{"formula": "Ni6S8Tl3", "sg": "Amm2", "xc": "r2SCAN", "D_calc [g/cm3]": 5.48, "E_hull (compound itself excluded from the hull) [meV/atom]": 34, "E_coh [eV atom⁻¹]": 3.83, "DOS at EF [per eV per atom]": 0.46}
{"formula": "KNbSe2", "sg": "P63/mmc", "xc": "HSE06", "calculated band gap Eg [eV]": 1.13}
{"formula": "Ba2CdIn", "sg": "Fm-3m", "xc": "r2SCAN", "incompressibility [GPa]": 24}
{"formula": "CsP3Si9", "sg": "Pmmn", "xc": "r²SCAN+rVV10", "net spin moment [μ_B/atom]": 0.00}